Calculated properties

* heterobilayer with PtS2 on top of polar CuInP2S6, √3×√3 on 1×1 cells, rotated by 30°, the polar layer strained to fit, as the polar layer's dipole switches from away from PtS2 to toward it: HSE06 on r2SCAN+rVV10 geometries (remark: not checked against measurements) ΔCBO (PtS2 CBM − polar-layer CBM) -0.747 eV, Δ[⟨φ⟩(PtS2 atoms) − ⟨φ⟩(polar-layer atoms)] 0.655 V
* monolayer of MoS2 atop a polar Al2Se3 monolayer isostructural with α-In2Se3, 2×2 on √3×√3 cells, rotated by 30°, the polar layer strained to fit, as the polar layer's dipole switches from away from MoS2 to toward it: rev-vdW-DF2 with spin-orbit coupling (remark: not checked against measurements) ΔCBO (MoS2 CBM − polar-layer CBM) -1.984 eV, Δ[⟨φ⟩(MoS2 atoms) − ⟨φ⟩(polar-layer atoms)] 1.747 V